First-principles data

DFT (r2SCAN) run on non-crystalline In-Zn oxide of metal composition In:Zn = 5:1, In atom (bonded to 5 O; 2.82 Å from the defect) at interstitial H (charge +1; as a hydroxyl; nearest metals In at 2.6 Å, In at 2.7 Å, In at 2.7 Å, In at 2.8 Å and In at 3.0 Å) (remark: such values missed their lab check, which had only other elements; a learned potential made the glass) finished: C_Q (e²qQ/h) of ¹¹⁵In = -188 MHz, electric field gradient asymmetry parameter = 0.18
ωB97M-V//ωB97X-D3(BJ) run on loss of CO from gas-phase Pd(CO)2⁺ to form Pd(CO)⁺ (remark: not checked against measurements; unsure, as CCSD(T) disagrees) finished: ΔE_diss(0 K) = 1.40 eV